First-principles data

formula, symmetry, theory, formation energy [eV/atom]
bismuth copper oxide (BiCu₄O₃), P-1, r2SCAN+rVV10, -0.5
zirconium molybdenum oxide (ZrMo₂O₆), P2₁/c, r2SCAN, -2.6
ordered Zr₀.₂₅Ti₀.₇₅Mn₂, P3m1, r2SCAN, -0.1
AgAt, F-43m, r2SCAN+rVV10, -0.1
MnNi2, I4/mmm, r2SCAN, -0.1
MgTa2O5, C2/m, r2SCAN, -2.8
Ta₃SiBi₂, C2, r2SCAN+rVV10, -0.2
TaRhZn intermetallic, P4/nmm, r2SCAN, -0.5